DFT results

formula & symmetry & case & theory & remark & minimum principal value of the onsite force-constant tensor Φ_ii of the zirconium atom [eV/Å²] & middle eigenvalue of the on-site force-constant matrix of Zr [eV/Å²] & on-site IFC of Zr (stiffest axis) [eV/Å²] \\
\hline
wurtzite AlN & P63mc & Zr on Al's site, charge -1, 2 unpaired electrons & GGA-PBEsol & from a small supercell, whose images affect the defect strongly & 12.8 & 25.0 & 25.0 \\